DFT results

isolated slab with 6 metal-atom layers built from bulk P21/c Hf0.5Zr0.5O2 in the (-111) orientation, Hf and Zr in alternate planes, bare, doped with 1 La for Hf and 1 F for O per 44 Å² cell, dopants in the middle layers; PBEsol on r2SCAN+rVV10 geometries (remark: not checked against measurements); lanthanum dissolution energy (hexagonal La2O3 + HF in, monoclinic HfO2 + H2O out): 0.123 eV per La; size of the change in the vacuum-level discontinuity caused by doping: 0.33 eV
a free-standing (111) film of 6 cation layers cut from polar orthorhombic (Pca21) ZrO2, polar axis c, 1×2 cell, with 2 × (OH⁻ added on the positive face and H⁺ added on the negative face), doped with 2 La for Zr and 1 O vacancy per 92 Å² cell, dopants in the outermost cation layer at the polarization's negative face; PBEsol on r2SCAN+rVV10 geometries (remark: not checked against measurements; includes a lasting rearrangement of the host); energy of solution of lanthanum from hexagonal La2O3, forming monoclinic ZrO2: -0.991 eV per La